DFT results

Q: What does r2SCAN give for ZnIn4N4S (space group R3m)?
A: The formation energy is -0.24 eV per atom.

Task: estimate the PET-OMat-S (machine-learned potential) result for As3 B1 In4 Sb2 (space group #8).
Answer: formation energy -0.02 eV per atom

Q: What does PBEsol+D3 give for Al1 Ga2 Sb3 (space group #36) (remark: doubtful: it includes the strain energy of another functional's geometry)?
A: The formation energy is -0.11 eV per atom.

Q: What does PET-OMAD-S (machine-learned potential) give for Cl4 Hg1 Pb2 (space group #12)?
A: The formation energy is -0.93 eV per atom.

Q: What does r2SCAN give for Pt5 S1 Sc1 (space group #123)?
A: The formation energy is -0.63 eV per atom.

Q: What does HSE06 give for Al1 Sn2 Y1 (space group #139)?
A: The formation energy is -0.41 eV per atom.

Task: estimate the LDA result for Cd2 In1 N1 (space group #194) (remark: doubtful: it includes the strain energy of another functional's geometry).
Answer: formation energy 0.36 eV per atom

Q: What does PET-OMat-S (machine-learned potential) give for La2SnSe (space group R-3m)?
A: The formation energy is -1.35 eV per atom.

Q: What does HSE06 give for Co1 Ni1 Se2 (space group #166)?
A: The formation energy is -0.27 eV per atom.

Task: estimate the BLYP result for Al1 P3 Si1 Sr1 (space group #4) (remark: doubtful: it includes the strain energy of another functional's geometry).
Answer: formation energy -0.71 eV per atom

Q: What does PET-OMat-S+D3(BJ) (machine-learned potential) give for ScGaTe3 (space group Cmc21)?
A: The formation energy is -0.74 eV per atom.

Task: estimate the PET-OMAD-S (machine-learned potential) result for Pt1 Ti2 (space group #139).
Answer: formation energy -0.72 eV per atom

Q: What does HSE06 give for ordered Zr0.5Ti2.5WZn2 (space group #139)?
A: The formation energy is -0.15 eV per atom.

Task: estimate the optPBE-vdW result for Hf2 Ni1 Ta1 (space group #123).
Answer: formation energy -0.20 eV per atom

Task: estimate the rev-vdW-DF2 result for K2GeAs2 (space group Ibam).
Answer: formation energy -0.41 eV per atom

Q: What does HSE06 give for ordered Mo0.5W0.5Pt5 (space group #12)?
A: The formation energy is -0.24 eV per atom.

Q: What does optB88-vdW give for Cl1 H1 Hg1 (space group #1)?
A: The formation energy is -0.49 eV per atom.

Task: estimate the PBEsol result for Ge1 Hf1 O8 Pb2 (space group #65).
Answer: formation energy -1.68 eV per atom

Task: estimate the OFR2 result for C1 Hf3 O2 (space group #71).
Answer: formation energy -2.01 eV per atom

Task: estimate the PBEsol result for F1 I1 O1 Pb2 (space group #67).
Answer: formation energy -1.48 eV per atom

Q: What does r2SCAN give for Ag1 Cu2 Zn1 (space group #6)?
A: The formation energy is 0.02 eV per atom.

Task: estimate the PBEsol result for ordered SrZn0.5Cd0.5OSe (space group #8).
Answer: formation energy -1.71 eV per atom

Task: estimate the HSE06 result for Ag1 Zn2 Zr1 (space group #123) (remark: doubtful: it includes the strain energy of another functional's geometry).
Answer: formation energy -0.09 eV per atom

Task: estimate the PBEsol result for Mo4GaGe (space group P4/mmm).
Answer: formation energy -0.08 eV per atom

Task: estimate the PET-OMAD-S (machine-learned potential) result for ordered In0.2Ga0.6Al0.2N (space group #160).
Answer: formation energy -0.61 eV per atom

Task: estimate the PBEsol result for Hf5C2Ge2Sn (space group R3m).
Answer: formation energy -0.07 eV per atom

Q: What does PBEsol give for Ga1 In5 Sb6 (space group #156)?
A: The formation energy is -0.05 eV per atom.

Task: estimate the PBEsol result for Na2ThPbSeS3 (space group Pm).
Answer: formation energy -1.33 eV per atom

Task: estimate the PBEsol result for Ag1 Ga1 Sc1 Sn1 (space group #47).
Answer: formation energy -0.45 eV per atom

Task: estimate the LDA result for Ca2 Cd1 O3 (space group #164).
Answer: formation energy -2.72 eV per atom

Q: What does LDA give for Bi1 Ca1 Cl1 Mg1 (space group #166)?
A: The formation energy is -1.34 eV per atom.

Task: estimate the PBEsol result for Pd2 Ti1 Zn1 (space group #123).
Answer: formation energy -0.56 eV per atom